Computed values

crystal & case & functional & remark & result \\
\hline
a free-standing (211) film of 5 cation layers cut from antipolar orthorhombic (Pbca) HfO2 & indexed on a 10.0 × 5.2 × 5.0 Å cell, at +3% biaxial strain, bare & one-shot HSE06 on r²SCAN+rVV10 orbitals and geometries & not checked against measurements; the k-mesh can miss a band edge & ionization potential (IP) at the face with the higher vacuum level 7.72 eV; ionisation potential referenced to the lower of the two faces' vacuum levels 7.01 eV; EA (higher-vacuum-level surface) 2.55 eV; EA (lower-vacuum-level face) 1.84 eV; theoretical energy band gap (counting any surface states) 5.17 eV \\
unsupported 3-cation-layer (111) slab cleaved from ferroelectric o-Hf0.5Zr0.5O2 (Pca21) & polar c axis, layer-by-layer Hf/Zr ordering, 4 adsorbed H2O per face per 45 Å² surface unit cell & one-shot HSE06 on r²SCAN+rVV10 orbitals and geometries & this method missed its lab check; some molecules are loosely bound and turn easily; sensitive to the arrangement of H; the k-mesh can miss a band edge & ionization energy from the bulk VBM at the positive polar surface 6.27 eV; ionisation energy from the bulk band edge (polarisation's negative face) 8.65 eV \\
isolated slab with 8 metal-atom layers built from bulk P42/nmc ZrO2 in the (100) orientation & planes indexed using lattice constants 3.6, 3.6, 5.2 Å, surface oxygen replaced by NH, 1 on each face of the 37 Å² cell & HSE06 on r²SCAN+rVV10 geometries & this method missed its lab check; it may have no barrier to the lower form; sensitive to the arrangement of H; only metastable; the k-mesh can miss a band edge & average bulk-referenced IP of the two surfaces 7.17 eV \\
suspended 4-cation-layer-thick TiO2 membrane cut parallel to the (101) plane of anatase (I41/amd) & 2×1 supercell, 2 × (NH substituted for O) per 39 Å² cell on each surface & HSE06 on r²SCAN+rVV10 geometries & this method missed its lab check; sensitive to the arrangement of H; the k-mesh can miss a band edge & average bulk-referenced IP of the two surfaces 7.13 eV \\